Computed values

rev-vdW-DF2 predicts that the surface reaction Ta(CH3OH)(CH3O)(NH2)* → Ta(CH3O)(NH2)* + CH3OH* on the N termination of ε-phase TaN(10-11) has a transition-state Ta–O bond length for the bond being broken of 3.65 angstrom, a modulus of the imaginary harmonic frequency of the transition structure on a rigid slab of 63 1/cm, a total net Bader charge of the adsorbed species in the TS geometry of 0.62 e and a zero-point energy correction to the forward activation energy of -0.02 eV.